Calculated properties

Compound & Symmetry & Method & Sizes of spin moments (with spin-orbit coupling, Fe) [μB] & Net spin moment (with spin-orbit coupling) [μB per formula unit] \\
\hline
Bi$_2$FeO$_6$ & No. 136 & r2SCAN+U & 3.96 & 4.46 \\